First-principles data

r²SCAN predicts that a neutral Nb-on-Sb antisite in Nb6BiSb (Pm-3, #200) (cell size N_atoms = 32) has a DOS near E_F (about ±0.4 eV) of 0.649 states/eV per atom.

LDA predicts that a neutral Mo vacancy in MoVS4 (P-6m2) (24-atom cell) has a DOS near E_F (about ±0.4 eV) of 0.705 states/eV per atom, a spin polarization near E_F of -2.81 %, a net magnetic moment of the simulation cell (spin only) of 1.81 μB and a max. atomic spin moment m_s of 0.510 μB.

r²SCAN predicts that Mg2AgZn (Fm-3m, #225) has a DOS near E_F (about ±0.4 eV) of 0.249 states/eV per atom.

WC predicts that IrCS4 (P21/c, #14) has a DOS near E_F (about ±0.4 eV) of 0.133 states/eV per atom.

AM05 predicts that VTaC2 (R-3m, #166) has a DOS near E_F (about ±0.4 eV) of 0.406 states/eV per atom.

GGA-PBEsol gives substitutional Se on the S site in ordered Ta0.5Nb0.5S4 (P422, #89) (doped with 12.5% selenium) a DOS near E_F (about ±0.4 eV) of 0.241 states/eV per atom.

GGA-PBEsol gives SrPd2As2 (I4/mmm, #139) a DOS near E_F (about ±0.4 eV) of 0.413 states/eV per atom.

rVV10 predicts that In substituting for W (site 2 of 2) in WSiC2 (P3m1) (12.5% In) has a DOS near E_F (about ±0.4 eV) of 0.354 states/eV per atom.

GGA-PBE gives Y2CuAu (Fm-3m, #225) a DOS near E_F (about ±0.4 eV) of 0.700 states/eV per atom, a directionally averaged bare plasma frequency of 4.244 eV, a directionally averaged resistivity–mean free path product of 15.19 10⁻¹⁶ Ω m² and an energy relative to the composition-weighted average of YCu and YAu in their Pm-3m forms of -0.406 meV per atom.

GGA-PBE predicts that AuIn2Sn2 (Fmm2, #42) (remark: doubtful) has a DOS near E_F (about ±0.4 eV) of 0.467 states/eV per atom.

GGA-PBEsol predicts that HfMoN2 (P-6m2) has a DOS near E_F (about ±0.4 eV) of 0.285 states/eV per atom.

LDA gives Sc substituting for Ti in C15 TiCo2 (Fd-3m) (12.5% Sc) a DOS near E_F (about ±0.4 eV) of 1.309 states/eV per atom.

GGA-PBE gives GeCSi6 (Pm) a DOS near E_F (about ±0.4 eV) of 0.095 states/eV per atom.

GGA-PBEsol predicts that substitutional Al on the Hg site (8-fold site) in Li4MgHg2Ge (R3m, #160) (site fraction 1/8) has a DOS near E_F (about ±0.4 eV) of 0.239 states/eV per atom.

LDA predicts that a sheet of WRe2S6 (remark: doubtful) has a DOS near E_F (about ±0.4 eV) of 0.724 states/eV per atom.

GGA-PBE predicts that substitutional In on the Ge site (site 1 of 2) in CuGaGe2O6 (R3, #146) (site fraction 1/8) has a DOS near E_F (about ±0.4 eV) of 0.189 states/eV per atom.

PBE+D3(BJ) gives Hf3SSe4Te (P3m1, #156) a DOS near E_F (about ±0.4 eV) of 0.147 states/eV per atom.

r2SCAN+rVV10 predicts that substitutional Ru on the Co site in TiNbCo4 (F-43m, #216) (site fraction 1/16) has a DOS near E_F (about ±0.4 eV) of 1.168 states/eV per atom, a spin polarization near E_F of 0.67 % and a max. atomic spin moment m_s of 1.545 μB.

GGA-PBE predicts that substitutional Ru on the Co site in CoNiSi4 (R-3m, #166) (site fraction 1/4) has a DOS near E_F (about ±0.4 eV) of 0.231 states/eV per atom.

GGA-PBEsol predicts that substitutional Ag on the Cu site (site 1 of 3) in AuCuSn2 (P312, #149) (doped with 11.1% silver) has a DOS near E_F (about ±0.4 eV) of 0.356 states/eV per atom.

r²SCAN predicts that neutral O in an interstitial position in NaCl-type LaAs (cell size N_atoms = 32) has a DOS near E_F (about ±0.4 eV) of 0.067 states/eV per atom.

GGA-PBEsol predicts that substitutional La on the Y site in Y2NP (R-3m, #166) (site fraction 1/14) has a DOS near E_F (about ±0.4 eV) of 0.160 states/eV per atom.

GGA-PBE gives substitutional Zn on the Ga site in ordered In0.5Ga0.5Te (R-3m, #166) (site fraction 1/7) a DOS near E_F (about ±0.4 eV) of 0.382 states/eV per atom.

GGA-PBEsol gives Si7C (P-43m, #215) a DOS near E_F (about ±0.4 eV) of 0.104 states/eV per atom and a ΔE_mix vs. Fd-3m C and Fd-3m Si of 167.6 meV per atom.

vdW-DF-C09 gives a neutral Sn-on-C antisite (site 2 of 3) in SnSi4C3Ge2 (P3m1) (30-atom cell) a DOS near E_F (about ±0.4 eV) of 0.135 states/eV per atom.

GGA-PBEsol gives Hf3Zr2SnO2 (C2, #5) a DOS near E_F (about ±0.4 eV) of 0.601 states/eV per atom.

GGA-PBEsol predicts that a neutral Ir vacancy in LiIrGa2 (I4/mmm) (under +1.5% of biaxial strain in the (001) plane, 32-atom cell) has a DOS near E_F (about ±0.4 eV) of 0.394 states/eV per atom.

r²SCAN predicts that substitutional C on the N site in ZrN (I4/mmm, #139) (25% C-doped, under -3% (001) epitaxial strain) has a DOS near E_F (about ±0.4 eV) of 0.251 states/eV per atom.

GGA-PBE gives a neutral missing Ta atom in TaW (Cmmm, #65) (cell size N_atoms = 32) a DOS near E_F (about ±0.4 eV) of 0.740 states/eV per atom.

PBE+D3(BJ) predicts that Sn4Si3Ge5 (Cm, #8) has a DOS near E_F (about ±0.4 eV) of 0.076 states/eV per atom and an energy relative to the composition-weighted average of SnSi2 and SnGe2 in their Cm forms of 6.910 meV per atom.

GFN1-xTB (tight binding) predicts that Si2GeC (P-4m2, #115) has a DOS near E_F (about ±0.4 eV) of 0.112 states/eV per atom, an isotropic shear modulus μ (Hill approximation) of 65.97 GPa, a Hill-averaged Young's modulus of 168.4 GPa, a ν_H of 0.276, a polycrystalline longitudinal sound velocity of 7.715 km/s and a v_t (polycrystal) of 4.290 km/s.

GGA-PBE predicts that a neutral Si-on-Mo antisite in MoGeSi (I4mm, #107) (cell size N_atoms = 27) has a DOS near E_F (about ±0.4 eV) of 0.294 states/eV per atom.